Computed values

| formula | space group | functional | Hill-averaged shear modulus GH [GPa] | isotropic Young's modulus in the Voigt–Reuss–Hill (VRH) scheme [GPa] | elastic constant C11 [GPa] | elastic constant C12 [GPa] | elastic constant C44 [GPa] | Poisson's ratio (Voigt–Reuss–Hill average) |
|---|---|---|---|---|---|---|---|---|
| Sc6Ga2O | No. 225 | SevenNet-0 (machine-learned potential) | 28.69 | 79.42 | 134.6 | 104.1 | 43.73 | 0.384 |